Relaxed structures from a DFT study of the ligand transfer F* + TiCl4 → Cl* + TiFCl3, which hands Cl to a top Ga atom (originally bonded to 3 N and 3 F) on GaN(0001), with three F for every four top Ga atoms

They can include metastable forms and reference structures, such as a clean host or a free molecule. Learned potentials proposed many of the starting structures, and made any amorphous part.

A slab (Cl4F12Ga64H12N64Ti), relaxed in r2SCAN+rVV10 with the first 76 atoms held:
157
Lattice="12.7081 0 0 -6.3541 11.0056 0 0 0 30" pbc="T T F"
H 1.577 0.924 6
H 4.777 0.924 6
H 7.931 0.924 6
H 11.131 0.924 6
H 0 3.655 6
H 6.354 3.655 6
H -1.6 6.427 6
H 1.6 6.427 6
H 4.754 6.427 6
H 7.954 6.427 6
H -3.177 9.158 6
H 3.177 9.158 6
N 1.592 0.915 7.02
N 4.763 0.915 7.02
N 7.946 0.915 7.02
N 11.117 0.915 7.02
N 0 3.672 7.02
N 3.177 3.668 6.953
N 6.354 3.672 7.02
N 9.531 3.668 6.953
N -1.585 6.418 7.02
N 1.586 6.418 7.02
N 4.769 6.418 7.02
N 7.94 6.418 7.02
N -3.177 9.175 7.02
N 0 9.171 6.953
N 3.177 9.175 7.02
N 6.354 9.171 6.953
Ga 0 1.834 7.64
Ga 6.354 1.834 7.64
Ga 3.177 1.913 7.603
Ga 9.531 1.913 7.603
Ga -1.657 4.546 7.603
Ga 1.657 4.546 7.603
Ga 4.697 4.546 7.603
Ga 8.011 4.546 7.603
Ga -3.177 7.337 7.64
Ga 3.177 7.337 7.64
Ga 0 7.416 7.603
Ga 6.354 7.416 7.603
Ga -4.834 10.049 7.603
Ga -1.52 10.049 7.603
Ga 1.52 10.049 7.603
Ga 4.834 10.049 7.603
N 0 1.834 9.559
N 3.177 1.834 9.559
N 6.354 1.834 9.559
N 9.531 1.834 9.559
N -1.589 4.586 9.559
N 1.589 4.586 9.559
N 4.766 4.586 9.559
N 7.943 4.586 9.559
N -3.177 7.337 9.559
N 0 7.337 9.559
N 3.177 7.337 9.559
N 6.354 7.337 9.559
N -4.766 10.088 9.559
N -1.589 10.088 9.559
N 1.589 10.088 9.559
N 4.766 10.088 9.559
Ga 1.589 0.917 10.197
Ga 4.766 0.917 10.197
Ga 7.943 0.917 10.197
Ga 11.12 0.917 10.197
Ga 0 3.668 10.197
Ga 3.177 3.668 10.197
Ga 6.354 3.668 10.197
Ga 9.531 3.668 10.197
Ga -1.589 6.42 10.197
Ga 1.588 6.42 10.197
Ga 4.765 6.42 10.197
Ga 7.943 6.42 10.197
Ga -3.177 9.171 10.197
Ga 0 9.171 10.197
Ga 3.177 9.171 10.197
Ga 6.354 9.171 10.197
N 1.6 0.928 12.15
N 4.746 0.917 12.133
N 7.968 0.909 12.108
N 11.145 0.912 12.147
N -0.013 3.675 12.136
N 6.321 3.678 12.114
N 9.499 3.653 12.115
N -1.601 6.432 12.104
N 1.592 6.426 12.149
N 7.958 6.399 12.148
N 3.185 9.146 12.146
N -3.153 9.179 12.15
N 0.019 9.217 12.136
N 3.14 3.666 12.173
N 4.756 6.422 12.169
N 6.379 9.148 12.157
Ga 6.364 1.826 12.687
Ga -1.633 4.587 12.728
Ga -0.015 7.37 12.718
Ga 3.186 1.835 12.849
Ga 9.535 1.836 12.779
Ga 0.023 1.855 12.792
Ga 7.917 4.546 12.793
Ga 1.551 4.602 12.844
Ga 4.733 4.575 12.808
Ga -3.168 7.343 12.782
Ga 6.374 7.297 12.8
Ga -4.739 10.102 12.775
Ga -1.565 10.108 12.829
Ga 1.624 10.105 12.802
Ga 4.771 10.066 12.754
Ga 3.165 7.326 12.854
N 6.403 1.82 14.548
N -1.723 4.611 14.61
N -0.088 7.44 14.602
N 9.57 1.812 14.705
N 7.857 4.496 14.732
N -3.159 7.358 14.734
N 4.801 10.046 14.701
N -4.73 10.107 14.733
N 3.201 1.809 14.842
N 0.041 1.875 14.759
N 1.483 4.633 14.814
N 4.705 4.566 14.757
N 6.423 7.27 14.786
N -1.544 10.13 14.806
N 1.698 10.14 14.757
N 3.144 7.315 14.86
Ga 11.149 0.922 15.198
Ga 6.408 9.13 15.2
Ga 6.268 3.555 15.319
Ga 8.059 6.297 15.329
Ga -1.566 6.388 15.263
Ga 1.593 0.92 15.403
Ga 4.929 0.99 15.429
Ga 7.913 1.008 15.385
Ga -0.191 3.748 15.392
Ga 4.775 6.378 15.41
Ga 1.386 6.518 15.409
Ga -3.131 9.186 15.365
Ga 0.106 9.24 15.386
Ga 3.214 9.168 15.424
Ga 9.495 3.632 15.522
Ga 3.111 3.68 15.455
F 6.479 0.154 16.633
F -0.276 5.775 16.62
F 5.229 2.593 16.677
F 8.142 2.564 16.674
F -1.554 3.231 16.709
F 9.163 5.523 16.708
F 1.078 8.197 16.714
F 11.245 0.623 17.028
F 6.392 9.261 17.05
F -3.095 9.096 17.133
F 2.645 3.715 17.162
F 5.05 6.284 17.154
Cl 1.343 0.776 17.725
Cl 3.567 9.277 17.768
Ti 5.647 10.476 18.438
Cl 11.221 0.905 19.876
Cl 6.443 9.065 19.887

A slab (Cl4F12Ga64H12N64Ti), relaxed in r2SCAN+rVV10 with the first 76 atoms held:
157
Lattice="12.7081 0 0 -6.3541 11.0056 0 0 0 30" pbc="T T F"
H 1.577 0.924 6
H 4.777 0.924 6
H 7.931 0.924 6
H 11.131 0.924 6
H 0 3.655 6
H 6.354 3.655 6
H -1.6 6.427 6
H 1.6 6.427 6
H 4.754 6.427 6
H 7.954 6.427 6
H -3.177 9.158 6
H 3.177 9.158 6
N 1.592 0.915 7.02
N 4.763 0.915 7.02
N 7.946 0.915 7.02
N 11.117 0.915 7.02
N 0 3.672 7.02
N 3.177 3.668 6.953
N 6.354 3.672 7.02
N 9.531 3.668 6.953
N -1.585 6.418 7.02
N 1.586 6.418 7.02
N 4.769 6.418 7.02
N 7.94 6.418 7.02
N -3.177 9.175 7.02
N 0 9.171 6.953
N 3.177 9.175 7.02
N 6.354 9.171 6.953
Ga 0 1.834 7.64
Ga 6.354 1.834 7.64
Ga 3.177 1.913 7.603
Ga 9.531 1.913 7.603
Ga -1.657 4.546 7.603
Ga 1.657 4.546 7.603
Ga 4.697 4.546 7.603
Ga 8.011 4.546 7.603
Ga -3.177 7.337 7.64
Ga 3.177 7.337 7.64
Ga 0 7.416 7.603
Ga 6.354 7.416 7.603
Ga -4.834 10.049 7.603
Ga -1.52 10.049 7.603
Ga 1.52 10.049 7.603
Ga 4.834 10.049 7.603
N 0 1.834 9.559
N 3.177 1.834 9.559
N 6.354 1.834 9.559
N 9.531 1.834 9.559
N -1.589 4.586 9.559
N 1.589 4.586 9.559
N 4.766 4.586 9.559
N 7.943 4.586 9.559
N -3.177 7.337 9.559
N 0 7.337 9.559
N 3.177 7.337 9.559
N 6.354 7.337 9.559
N -4.766 10.088 9.559
N -1.589 10.088 9.559
N 1.589 10.088 9.559
N 4.766 10.088 9.559
Ga 1.589 0.917 10.197
Ga 4.766 0.917 10.197
Ga 7.943 0.917 10.197
Ga 11.12 0.917 10.197
Ga 0 3.668 10.197
Ga 3.177 3.668 10.197
Ga 6.354 3.668 10.197
Ga 9.531 3.668 10.197
Ga -1.589 6.42 10.197
Ga 1.588 6.42 10.197
Ga 4.765 6.42 10.197
Ga 7.943 6.42 10.197
Ga -3.177 9.171 10.197
Ga 0 9.171 10.197
Ga 3.177 9.171 10.197
Ga 6.354 9.171 10.197
N 7.951 0.912 12.14
N 11.13 0.899 12.126
N -0.004 3.631 12.137
N 9.534 3.676 12.136
N -1.572 6.412 12.141
N 1.572 6.419 12.098
N 4.792 6.422 12.121
N 7.968 6.42 12.149
N 3.139 9.149 12.105
N -0.02 9.191 12.119
N 6.348 9.179 12.137
N 1.594 0.923 12.172
N 4.759 0.954 12.177
N 3.18 3.69 12.155
N 6.367 3.664 12.156
N -3.197 9.164 12.168
Ga 3.169 7.307 12.73
Ga 4.719 10.059 12.747
Ga -0.013 1.807 12.844
Ga 6.389 1.837 12.811
Ga 9.559 1.837 12.755
Ga 3.151 1.879 12.837
Ga -1.572 4.567 12.784
Ga 1.561 4.604 12.769
Ga 4.783 4.602 12.796
Ga 7.955 4.588 12.814
Ga -3.146 7.314 12.81
Ga 6.377 7.349 12.781
Ga 0.018 7.36 12.761
Ga -4.798 10.097 12.826
Ga -1.598 10.102 12.758
Ga 1.574 10.074 12.774
N 3.159 7.249 14.606
N 4.608 9.996 14.643
N 9.594 1.847 14.671
N -1.562 4.558 14.728
N 1.509 4.634 14.671
N 0.04 7.42 14.674
N 6.417 7.361 14.713
N -1.621 10.13 14.705
N 1.542 10.058 14.724
N -0.05 1.761 14.805
N 6.441 1.81 14.799
N 4.814 4.63 14.754
N 7.968 4.59 14.771
N -3.078 7.298 14.798
N -4.824 10.083 14.812
N 3.143 1.941 14.86
Ga 4.772 0.976 15.248
Ga -3.201 9.159 15.232
Ga 8.1 0.856 15.304
Ga -1.419 6.371 15.32
Ga 4.763 6.521 15.304
Ga 11.063 0.752 15.41
Ga 0.016 3.643 15.395
Ga 6.382 3.68 15.405
Ga 9.563 3.654 15.352
Ga 3.127 3.886 15.352
Ga 7.976 6.429 15.388
Ga 3.083 9.017 15.365
Ga -0.04 9.195 15.361
Ga 6.177 9.189 15.418
Ga 1.547 0.921 15.507
Ga 1.587 6.444 15.49
F 4.813 8.056 16.617
F 9.35 0.241 16.676
F 3.014 5.315 16.676
F -0.22 5.963 16.737
F 1.984 8.054 16.69
F 5.89 10.725 16.702
F 0.699 3.253 16.999
F 4.79 0.783 17.081
F 9.743 3.47 17.097
F 6.139 3.577 17.147
F 7.908 6.678 17.132
F -3.099 9.327 17.07
Cl -0.316 9.314 17.704
Cl 2.038 0.809 17.848
Ti -2.336 10.551 18.474
Cl 4.928 0.882 19.927
Cl -3.129 9.129 19.913

A slab (Cl4F12Ga64H12N64Ti), relaxed in r2SCAN+rVV10 with the first 76 atoms held:
157
Lattice="12.7081 0 0 -6.3541 11.0056 0 0 0 30" pbc="T T F"
H 1.577 0.924 6
H 4.777 0.924 6
H 7.931 0.924 6
H 11.131 0.924 6
H 0 3.655 6
H 6.354 3.655 6
H -1.6 6.427 6
H 1.6 6.427 6
H 4.754 6.427 6
H 7.954 6.427 6
H -3.177 9.158 6
H 3.177 9.158 6
N 1.592 0.915 7.02
N 4.763 0.915 7.02
N 7.946 0.915 7.02
N 11.117 0.915 7.02
N 0 3.672 7.02
N 3.177 3.668 6.953
N 6.354 3.672 7.02
N 9.531 3.668 6.953
N -1.585 6.418 7.02
N 1.586 6.418 7.02
N 4.769 6.418 7.02
N 7.94 6.418 7.02
N -3.177 9.175 7.02
N 0 9.171 6.953
N 3.177 9.175 7.02
N 6.354 9.171 6.953
Ga 0 1.834 7.64
Ga 6.354 1.834 7.64
Ga 3.177 1.913 7.603
Ga 9.531 1.913 7.603
Ga -1.657 4.546 7.603
Ga 1.657 4.546 7.603
Ga 4.697 4.546 7.603
Ga 8.011 4.546 7.603
Ga -3.177 7.337 7.64
Ga 3.177 7.337 7.64
Ga 0 7.416 7.603
Ga 6.354 7.416 7.603
Ga -4.834 10.049 7.603
Ga -1.52 10.049 7.603
Ga 1.52 10.049 7.603
Ga 4.834 10.049 7.603
N 0 1.834 9.559
N 3.177 1.834 9.559
N 6.354 1.834 9.559
N 9.531 1.834 9.559
N -1.589 4.586 9.559
N 1.589 4.586 9.559
N 4.766 4.586 9.559
N 7.943 4.586 9.559
N -3.177 7.337 9.559
N 0 7.337 9.559
N 3.177 7.337 9.559
N 6.354 7.337 9.559
N -4.766 10.088 9.559
N -1.589 10.088 9.559
N 1.589 10.088 9.559
N 4.766 10.088 9.559
Ga 1.589 0.917 10.197
Ga 4.766 0.917 10.197
Ga 7.943 0.917 10.197
Ga 11.12 0.917 10.197
Ga 0 3.668 10.197
Ga 3.177 3.668 10.197
Ga 6.354 3.668 10.197
Ga 9.531 3.668 10.197
Ga -1.589 6.42 10.197
Ga 1.588 6.42 10.197
Ga 4.765 6.42 10.197
Ga 7.943 6.42 10.197
Ga -3.177 9.171 10.197
Ga 0 9.171 10.197
Ga 3.177 9.171 10.197
Ga 6.354 9.171 10.197
N 1.625 0.914 12.118
N 11.107 0.915 12.147
N 0.004 3.624 12.09
N 3.193 3.655 12.147
N 9.518 3.687 12.141
N -1.57 6.4 12.131
N 1.595 6.421 12.122
N -3.161 9.15 12.123
N -0.012 9.171 12.149
N 3.176 9.161 12.147
N 6.315 9.179 12.129
N 4.759 0.926 12.155
N 7.935 0.938 12.151
N 6.348 3.692 12.163
N 4.751 6.423 12.161
N 7.958 6.45 12.157
Ga -1.553 4.552 12.749
Ga 1.575 4.566 12.715
Ga -4.771 10.072 12.708
Ga 1.592 10.09 12.737
Ga 0.03 1.8 12.758
Ga 6.33 1.858 12.792
Ga 9.538 1.868 12.787
Ga 4.745 4.598 12.846
Ga 7.941 4.62 12.812
Ga -3.127 7.332 12.813
Ga 0.011 7.315 12.78
Ga 3.158 7.329 12.831
Ga 6.343 7.353 12.8
Ga -1.611 10.098 12.784
Ga 4.744 10.096 12.824
Ga 3.176 1.841 12.855
N 1.51 4.543 14.585
N -4.782 10.034 14.577
N 0.077 1.729 14.651
N -1.488 4.477 14.652
N 0.023 7.329 14.728
N 6.33 7.373 14.737
N 1.575 10.108 14.684
N 6.322 1.86 14.754
N 9.52 1.901 14.759
N 4.717 4.598 14.824
N 7.943 4.669 14.781
N -3.025 7.329 14.774
N 3.1 7.339 14.796
N -1.618 10.092 14.754
N 4.691 10.115 14.825
N 3.188 1.843 14.861
Ga 7.936 0.954 15.184
Ga -0.019 9.157 15.167
Ga 1.596 0.781 15.444
Ga 4.758 0.898 15.429
Ga 11.181 1.009 15.379
Ga 0.061 3.516 15.382
Ga 3.019 3.738 15.425
Ga 6.346 3.72 15.384
Ga 9.594 3.788 15.366
Ga -1.489 6.242 15.403
Ga 1.54 6.262 15.412
Ga 7.998 6.567 15.352
Ga -3.275 9.195 15.384
Ga 3.115 9.164 15.376
Ga 6.376 9.237 15.371
Ga 4.719 6.451 15.45
F 11.26 2.418 16.696
F 1.436 2.905 16.668
F -2.901 5.224 16.692
F 2.777 5.308 16.687
F -0.049 5.692 16.678
F -4.638 8.083 16.654
F -3.495 10.694 16.679
F -6.208 10.778 16.654
F 8.022 0.757 17.033
F 0.064 9.336 17.03
F 6.503 3.715 17.147
F 4.981 7.107 17.087
Cl 2.861 9.247 17.719
Cl 5.252 0.877 17.789
Ti 0.848 10.573 18.417
Cl 8.136 0.881 19.878
Cl 0.003 9.182 19.872

A slab (F12Ga64H12N64), relaxed in r2SCAN+rVV10 with the first 76 atoms held:
152
Lattice="12.7081 0 0 -6.3541 11.0056 0 0 0 30" pbc="T T F"
H 1.577 0.924 6
H 4.777 0.924 6
H 7.931 0.924 6
H 11.131 0.924 6
H 0 3.655 6
H 6.354 3.655 6
H -1.6 6.427 6
H 1.6 6.427 6
H 4.754 6.427 6
H 7.954 6.427 6
H -3.177 9.158 6
H 3.177 9.158 6
N 1.592 0.915 7.02
N 4.763 0.915 7.02
N 7.946 0.915 7.02
N 11.117 0.915 7.02
N 0 3.672 7.02
N 3.177 3.668 6.953
N 6.354 3.672 7.02
N 9.531 3.668 6.953
N -1.585 6.418 7.02
N 1.586 6.418 7.02
N 4.769 6.418 7.02
N 7.94 6.418 7.02
N -3.177 9.175 7.02
N 0 9.171 6.953
N 3.177 9.175 7.02
N 6.354 9.171 6.953
Ga 0 1.834 7.64
Ga 6.354 1.834 7.64
Ga 3.177 1.913 7.603
Ga 9.531 1.913 7.603
Ga -1.657 4.546 7.603
Ga 1.657 4.546 7.603
Ga 4.697 4.546 7.603
Ga 8.011 4.546 7.603
Ga -3.177 7.337 7.64
Ga 3.177 7.337 7.64
Ga 0 7.416 7.603
Ga 6.354 7.416 7.603
Ga -4.834 10.049 7.603
Ga -1.52 10.049 7.603
Ga 1.52 10.049 7.603
Ga 4.834 10.049 7.603
N 0 1.834 9.559
N 3.177 1.834 9.559
N 6.354 1.834 9.559
N 9.531 1.834 9.559
N -1.589 4.586 9.559
N 1.589 4.586 9.559
N 4.766 4.586 9.559
N 7.943 4.586 9.559
N -3.177 7.337 9.559
N 0 7.337 9.559
N 3.177 7.337 9.559
N 6.354 7.337 9.559
N -4.766 10.088 9.559
N -1.589 10.088 9.559
N 1.589 10.088 9.559
N 4.766 10.088 9.559
Ga 1.589 0.917 10.197
Ga 4.766 0.917 10.197
Ga 7.943 0.917 10.197
Ga 11.12 0.917 10.197
Ga 0 3.668 10.197
Ga 3.177 3.668 10.197
Ga 6.354 3.668 10.197
Ga 9.531 3.668 10.197
Ga -1.589 6.42 10.197
Ga 1.588 6.42 10.197
Ga 4.765 6.42 10.197
Ga 7.943 6.42 10.197
Ga -3.177 9.171 10.197
Ga 0 9.171 10.197
Ga 3.177 9.171 10.197
Ga 6.354 9.171 10.197
N 7.926 0.932 12.114
N 11.088 0.902 12.128
N -0.015 3.631 12.124
N 6.342 3.71 12.135
N -1.589 6.399 12.146
N 1.586 6.405 12.106
N 4.766 6.454 12.149
N 0.012 9.177 12.12
N 3.175 9.154 12.101
N 6.385 9.178 12.128
N 1.597 0.936 12.172
N 4.741 0.921 12.164
N 3.191 3.657 12.169
N 9.516 3.666 12.155
N 7.962 6.43 12.17
N -3.143 9.152 12.156
Ga 6.343 1.868 12.729
Ga 1.571 4.573 12.742
Ga 0.013 7.337 12.739
Ga 1.615 10.095 12.736
Ga 4.761 10.055 12.737
Ga -0.04 1.8 12.791
Ga 9.505 1.829 12.793
Ga -1.585 4.554 12.786
Ga 4.754 4.632 12.813
Ga 7.937 4.593 12.824
Ga -3.148 7.325 12.845
Ga 3.142 7.342 12.793
Ga 6.369 7.357 12.808
Ga -4.73 10.092 12.777
Ga -1.555 10.083 12.801
Ga 3.175 1.844 12.886
N 6.349 1.922 14.628
N 1.525 4.553 14.634
N 0.025 7.357 14.648
N 4.76 9.994 14.634
N 1.661 10.121 14.634
N -0.141 1.747 14.728
N -1.574 4.511 14.743
N 3.062 7.344 14.704
N -4.674 10.096 14.703
N 9.458 1.814 14.758
N 7.932 4.594 14.795
N 4.743 4.711 14.775
N 6.393 7.395 14.776
N -1.485 10.074 14.768
N -3.084 7.301 14.852
N 3.191 1.847 15.009
Ga 10.975 0.755 15.331
Ga 7.845 0.882 15.291
Ga -1.434 6.335 15.3
Ga 0.173 9.153 15.302
Ga 6.382 9.276 15.306
Ga 4.909 0.905 15.363
Ga 0.04 3.583 15.352
Ga 9.52 3.643 15.381
Ga 6.298 3.716 15.357
Ga 3.12 3.823 15.423
Ga 1.54 6.35 15.426
Ga 7.962 6.435 15.423
Ga 4.696 6.605 15.355
Ga -3.102 9.184 15.379
Ga 1.45 0.908 15.457
Ga 3.174 9.156 15.493
F 6.459 0.344 16.638
F 1.107 2.813 16.736
F 2.861 5.32 16.695
F -0.097 5.793 16.662
F 4.532 8.057 16.691
F 1.412 8.516 16.673
F -6.17 10.813 16.655
F 3.45 10.86 16.67
F 5.761 3.294 17.008
F 9.782 3.498 17.123
F -3.078 9.575 17.108
F 7.811 6.481 17.175

A slab (ClF11Ga64H12N64), relaxed in r2SCAN+rVV10 with the first 76 atoms held:
152
Lattice="12.7081 0 0 -6.3541 11.0056 0 0 0 30" pbc="T T F"
H 1.577 0.924 6
H 4.777 0.924 6
H 7.931 0.924 6
H 11.131 0.924 6
H 0 3.655 6
H 6.354 3.655 6
H -1.6 6.427 6
H 1.6 6.427 6
H 4.754 6.427 6
H 7.954 6.427 6
H -3.177 9.158 6
H 3.177 9.158 6
N 1.592 0.915 7.02
N 4.763 0.915 7.02
N 7.946 0.915 7.02
N 11.117 0.915 7.02
N 0 3.672 7.02
N 3.177 3.668 6.953
N 6.354 3.672 7.02
N 9.531 3.668 6.953
N -1.585 6.418 7.02
N 1.586 6.418 7.02
N 4.769 6.418 7.02
N 7.94 6.418 7.02
N -3.177 9.175 7.02
N 0 9.171 6.953
N 3.177 9.175 7.02
N 6.354 9.171 6.953
Ga 0 1.834 7.64
Ga 6.354 1.834 7.64
Ga 3.177 1.913 7.603
Ga 9.531 1.913 7.603
Ga -1.657 4.546 7.603
Ga 1.657 4.546 7.603
Ga 4.697 4.546 7.603
Ga 8.011 4.546 7.603
Ga -3.177 7.337 7.64
Ga 3.177 7.337 7.64
Ga 0 7.416 7.603
Ga 6.354 7.416 7.603
Ga -4.834 10.049 7.603
Ga -1.52 10.049 7.603
Ga 1.52 10.049 7.603
Ga 4.834 10.049 7.603
N 0 1.834 9.559
N 3.177 1.834 9.559
N 6.354 1.834 9.559
N 9.531 1.834 9.559
N -1.589 4.586 9.559
N 1.589 4.586 9.559
N 4.766 4.586 9.559
N 7.943 4.586 9.559
N -3.177 7.337 9.559
N 0 7.337 9.559
N 3.177 7.337 9.559
N 6.354 7.337 9.559
N -4.766 10.088 9.559
N -1.589 10.088 9.559
N 1.589 10.088 9.559
N 4.766 10.088 9.559
Ga 1.589 0.917 10.197
Ga 4.766 0.917 10.197
Ga 7.943 0.917 10.197
Ga 11.12 0.917 10.197
Ga 0 3.668 10.197
Ga 3.177 3.668 10.197
Ga 6.354 3.668 10.197
Ga 9.531 3.668 10.197
Ga -1.589 6.42 10.197
Ga 1.588 6.42 10.197
Ga 4.765 6.42 10.197
Ga 7.943 6.42 10.197
Ga -3.177 9.171 10.197
Ga 0 9.171 10.197
Ga 3.177 9.171 10.197
Ga 6.354 9.171 10.197
N 4.746 0.941 12.109
N 7.937 0.904 12.116
N 3.152 3.697 12.11
N 6.359 3.663 12.127
N 9.516 3.657 12.15
N -1.589 6.404 12.147
N 4.77 6.433 12.131
N 1.585 6.456 12.127
N -0.016 9.182 12.114
N 3.189 9.18 12.109
N 1.572 0.911 12.178
N 11.134 0.928 12.165
N 0.015 3.644 12.167
N 7.945 6.407 12.178
N -3.166 9.149 12.155
N 6.384 9.154 12.155
Ga 6.348 1.817 12.742
Ga 4.753 4.582 12.72
Ga 1.582 10.066 12.742
Ga 9.511 1.816 12.783
Ga 3.168 1.875 12.768
Ga -1.586 4.556 12.784
Ga 1.586 4.631 12.79
Ga 7.932 4.566 12.825
Ga -3.164 7.315 12.832
Ga 6.352 7.325 12.829
Ga -0.011 7.366 12.782
Ga 3.182 7.362 12.762
Ga -4.737 10.074 12.83
Ga -1.584 10.122 12.768
Ga 4.785 10.074 12.754
Ga 0.001 1.828 12.892
N 4.751 4.572 14.625
N 1.575 10.023 14.648
N 6.356 1.793 14.658
N 9.458 1.778 14.731
N 3.167 1.961 14.67
N -1.593 4.507 14.711
N 1.598 4.74 14.713
N -0.024 7.414 14.715
N 3.204 7.41 14.691
N 4.805 10.037 14.669
N -1.573 10.204 14.674
N 7.891 4.521 14.823
N -3.141 7.274 14.818
N 6.323 7.293 14.823
N -4.689 10.044 14.813
N -0.018 1.799 14.99
Ga 7.858 0.795 15.307
Ga 6.234 3.581 15.251
Ga -1.479 6.34 15.334
Ga 4.673 6.354 15.282
Ga 11.004 0.814 15.355
Ga 1.738 0.918 15.409
Ga 4.707 1.013 15.409
Ga 9.528 3.608 15.362
Ga 3.134 3.767 15.45
Ga 7.938 6.377 15.426
Ga 1.589 6.568 15.37
Ga -3.01 9.155 15.374
Ga 3.159 9.244 15.355
Ga 6.38 9.159 15.375
Ga 0.105 3.769 15.48
Ga -0.061 9.255 15.456
F 5.022 2.803 16.636
F 6.611 0.037 16.658
F 3.176 0.372 16.694
F 1.71 3.135 16.717
F -0.275 5.444 16.686
F 3.619 5.545 16.694
F -1.657 8.64 16.711
F 3.424 10.927 16.652
F 9.804 3.378 17.099
F 6.225 9.481 17.111
F 7.925 6.378 17.188
Cl 1.712 8.139 17.194

A slab (Cl4F12Ga64H12N64Ti), relaxed in r2SCAN+rVV10 with the first 76 atoms held:
157
Lattice="12.7081 0 0 -6.3541 11.0056 0 0 0 30" pbc="T T F"
H 1.577 0.924 6
H 4.777 0.924 6
H 7.931 0.924 6
H 11.131 0.924 6
H 0 3.655 6
H 6.354 3.655 6
H -1.6 6.427 6
H 1.6 6.427 6
H 4.754 6.427 6
H 7.954 6.427 6
H -3.177 9.158 6
H 3.177 9.158 6
N 1.592 0.915 7.02
N 4.763 0.915 7.02
N 7.946 0.915 7.02
N 11.117 0.915 7.02
N 0 3.672 7.02
N 3.177 3.668 6.953
N 6.354 3.672 7.02
N 9.531 3.668 6.953
N -1.585 6.418 7.02
N 1.586 6.418 7.02
N 4.769 6.418 7.02
N 7.94 6.418 7.02
N -3.177 9.175 7.02
N 0 9.171 6.953
N 3.177 9.175 7.02
N 6.354 9.171 6.953
Ga 0 1.834 7.64
Ga 6.354 1.834 7.64
Ga 3.177 1.913 7.603
Ga 9.531 1.913 7.603
Ga -1.657 4.546 7.603
Ga 1.657 4.546 7.603
Ga 4.697 4.546 7.603
Ga 8.011 4.546 7.603
Ga -3.177 7.337 7.64
Ga 3.177 7.337 7.64
Ga 0 7.416 7.603
Ga 6.354 7.416 7.603
Ga -4.834 10.049 7.603
Ga -1.52 10.049 7.603
Ga 1.52 10.049 7.603
Ga 4.834 10.049 7.603
N 0 1.834 9.559
N 3.177 1.834 9.559
N 6.354 1.834 9.559
N 9.531 1.834 9.559
N -1.589 4.586 9.559
N 1.589 4.586 9.559
N 4.766 4.586 9.559
N 7.943 4.586 9.559
N -3.177 7.337 9.559
N 0 7.337 9.559
N 3.177 7.337 9.559
N 6.354 7.337 9.559
N -4.766 10.088 9.559
N -1.589 10.088 9.559
N 1.589 10.088 9.559
N 4.766 10.088 9.559
Ga 1.589 0.917 10.197
Ga 4.766 0.917 10.197
Ga 7.943 0.917 10.197
Ga 11.12 0.917 10.197
Ga 0 3.668 10.197
Ga 3.177 3.668 10.197
Ga 6.354 3.668 10.197
Ga 9.531 3.668 10.197
Ga -1.589 6.42 10.197
Ga 1.588 6.42 10.197
Ga 4.765 6.42 10.197
Ga 7.943 6.42 10.197
Ga -3.177 9.171 10.197
Ga 0 9.171 10.197
Ga 3.177 9.171 10.197
Ga 6.354 9.171 10.197
N 1.595 0.909 12.15
N 4.771 0.937 12.114
N 7.944 0.939 12.141
N 6.354 3.679 12.133
N -1.583 6.426 12.135
N 1.583 6.405 12.131
N 4.762 6.416 12.149
N 7.943 6.431 12.147
N -3.191 9.145 12.107
N 0 9.195 12.089
N 3.161 9.16 12.149
N 6.317 9.165 12.148
N 11.142 0.902 12.157
N 0.011 3.641 12.174
N 3.181 3.672 12.158
N 9.55 3.686 12.155
Ga 0.007 7.378 12.737
Ga -1.602 10.088 12.694
Ga 3.19 1.833 12.79
Ga 9.56 1.837 12.754
Ga 6.341 1.855 12.775
Ga -1.552 4.608 12.81
Ga 1.593 4.582 12.828
Ga 4.771 4.586 12.814
Ga 7.936 4.597 12.773
Ga -3.165 7.332 12.812
Ga 3.161 7.316 12.795
Ga 6.347 7.335 12.812
Ga -4.775 10.056 12.751
Ga 1.565 10.092 12.762
Ga 4.734 10.076 12.831
Ga 0.019 1.806 12.856
N 0.031 7.481 14.623
N -1.629 10.098 14.559
N 3.218 1.825 14.739
N 9.574 1.848 14.702
N 6.332 1.871 14.728
N 7.94 4.591 14.724
N 3.133 7.29 14.736
N -4.786 9.992 14.664
N 1.534 10.127 14.692
N -1.537 4.639 14.78
N 1.604 4.594 14.796
N 4.799 4.577 14.774
N -3.149 7.327 14.764
N 6.343 7.325 14.768
N 4.67 10.06 14.828
N 0.054 1.751 14.852
Ga 7.929 0.941 15.196
Ga 9.566 3.712 15.196
Ga 1.715 0.777 15.326
Ga -3.112 9.2 15.343
Ga 4.783 0.823 15.352
Ga 11.112 0.901 15.444
Ga 3.199 3.658 15.396
Ga 6.379 3.673 15.399
Ga 4.743 6.416 15.391
Ga 7.96 6.433 15.38
Ga -1.456 6.547 15.406
Ga 1.464 6.457 15.366
Ga 3.039 9.115 15.359
Ga 6.328 9.155 15.377
Ga -0.104 9.275 15.437
Ga 0.031 3.669 15.481
F -1.583 8.388 16.606
F -3.38 10.899 16.615
F -0.004 6.016 16.681
F -0.508 10.935 16.68
F 8.144 1.09 17.024
F 9.524 3.549 17.044
F 3.367 3.413 17.133
F 8.179 6.37 17.129
F 4.639 6.493 17.145
F 6.466 9.592 17.086
F 0.024 3.321 17.202
Cl 1.886 8.566 17.256
Cl 6.659 3.491 17.708
Cl 10.832 0.98 17.761
Ti 8.8 2.324 18.418
F 8.052 1.228 19.534
Cl 9.666 3.633 19.913
